When a monoclinic ordered MgSe0.4Te0.6(100) slab (C2/m) (4.6 Å thick layer) is calculated with rSCAN (remark: doubtful: it includes the strain energy of another functional's geometry), the surface energy σ is 0.30 J/m².